β-Si3N4 [P63/m], Sb on Si's site, charge 0, spin 1/2, about Cs symmetry, nucleus: N with 2 Si at 1.67 to 1.70 Å and 1 Sb at 2.03 Å, 2.03 Å from the atom with the most spin, mean of 2 alike
functional: PBEsol on HSE06 geometries
remark: this charge is never the stable one
isotropic ¹⁴N hfcc: 67.3 MHz
nitrogen-14 anisotropic hyperfine parameter (A∥ − a)/2: 10.4 MHz
¹⁴N quadrupole coupling constant e²qQ/h: -1.92 MHz
Voronoi atomic spin population ρ: 0.205 electrons